Crystal & Symmetry & Functional & Permittivity at 633 nm (ε1) & Permittivity at 633 nm (ε2) \\
\hline
Ga3Ni4Zn & P4/mmm & r²SCAN & -2.5 & 9.0 \\
Pd2Pt6Rh & C2/m & r²SCAN & -26 & 17 \\